PBEsol run on BaSeS in Cc, #9, (010) slab, d_slab = 7.2 Å finished: electron affinity = 2.6 eV
PBE run on HfSiO4 in I-4m2, #119, (100) slab, d_slab = 7.5 Å finished: electron affinity = 2.8 eV
PBEsol run on TiO2(B) in C2/m, #12, (100) slab, d_slab = 17.3 Å finished: electron affinity = 4.8 eV; vs observed: TiO2 (phase not stated): electron affinity = 3.9 eV
HSE06@PBE run on CdCs4AsP in R3m, #160, (11-20) slab, d_slab = 12.4 Å finished: electron affinity = 1.6 eV
r2SCAN+rVV10 run on Ge2Sb4Se3Te5 in Cm, sheet, 1 layer (remark: doubtful) finished: electron affinity = 5.2 eV
PBE run on CuPt-ordered GaInSb2 in R3m, #160, (11-20) slab, d_slab = 6.8 Å finished: electron affinity = 4.4 eV
r2SCAN+D3(BJ)-ATM run on tantalum niobium oxide TaNbO5 in P21/m, #11, (010) slab, d_slab = 9.6 Å finished: electron affinity = 3.9 eV
HSE06@PBE run on WSeTe, V_Se^{×} in a sheet, cell size N_atoms = 36 (remark: doubtful) finished: electron affinity = 3.8 eV
r2SCAN run on wurtzite CdS in P63mc, #186, (11-20) slab, d_slab = 8.2 Å finished: electron affinity = 4.0 eV; vs observed: CdS (wurtzite, P63mc): electron affinity = 4.73 eV
PBEsol run on B3NP2 in Imm2, #44, (100) slab, d_slab = 9.0 Å finished: electron affinity = 4.7 eV
rev-vdW-DF2 run on Ga2TeSe in R3m, #160, two-dimensional (2D) nanosheet, 1-layer slab (remark: doubtful) finished: electron affinity = 4.1 eV
HSE06@PBE run on gallium aluminum nitride GaAlN2 in Pmn21, #31, (100) slab, d_slab = 6.3 Å finished: electron affinity = 3.2 eV